Computed values

ScTa5C5 (C2/m)
functional: r²SCAN
volume: 12.1 Å^3/atom

TcLi2F6 (P4_2/mnm)
functional: r²SCAN
volume: 10.9 Å^3/atom